First-principles data

DFT-PBEsol gives Ga₂AlP₂As in I4̄m2 (remark: doubtful) an electron effective mass of 0.36 m_0.

DFT-PBEsol predicts that Ba₂Bi₂O₂TeS₂ in C2/m has an electron effective mass of 0.34 m_0.

DFT (LDA) gives Mg2Si2PSbAs2 in C2 an electron effective mass of 0.24 m_0.

DFT-PBEsol gives Ba3In4O9 in R-3 an electron effective mass of 0.25 m_0.